Simulation summary

monoclinic bismuth bromide (#14) was studied in r2SCAN+D4, where its net spin moment equals 0.0 Bohr magnetons per atom.

cubic Be3 Mn3 O12 S2 (#230) was studied in r2SCAN+U, where its heat of formation equals -1.9 eV per atom.

Within a test of r2SCAN+U's magnetic order (no splitting calculated), orthorhombic Fe1 Mo1 O5 P1 (#74) is found to have a mean AM spin splitting at the HSE06 level of 0.000 eV.

Within HSEsol, Ba3Ge7S17 (P1) is found to have a net spin moment of 0.0 Bohr magnetons per atom.

hexagonal Os6 Ta1 W1 (#194) was studied in PBE, where its mean atomic volume equals 15 Å^3/atom.

Within r2SCAN, Al(OH)F2 (C2) is found to have a net spin moment of 0.0 Bohr magnetons per atom.

Within an independent-particle absorption spectrum (r2SCAN+U, shifted to HSE06's gap), cubic O4 Si1 V2 (#227) (gap: HSE06, wavelength: 589, thickness: 500) is found to have a theoretical absorption onset offset E_onset − Eg of 0.03 eV, a refractive index n (λ = 589 nm) of 2.13 and a 589 nm birefringence of 0.022.

In the lab, CaC2 (C11, I4/mmm) shows a formation enthalpy of -59.8 kJ/mol (298 K). Within r2SCAN, CaC2 (Cmc21) is found to have a heat of formation of -0.1 eV per atom.